Simulation summary

* a free-standing (001) film of 6 cation layers cut from polar orthorhombic (Pca21) HfO2, polar axis c, 1×2 cell, with 2 × (OH⁻ added on the positive face and H⁺ added on the negative face), doped with 2 Dy for Hf and 1 O vacancy per 52 Å² cell, dopants in the outermost cation layer at the polarization's positive face: LDA on r2SCAN+rVV10 geometries (remark: not checked against measurements; includes a lasting rearrangement of the host) solution energy (taking up bixbyite Dy2O3 and giving off monoclinic HfO2) -0.282 eV per Dy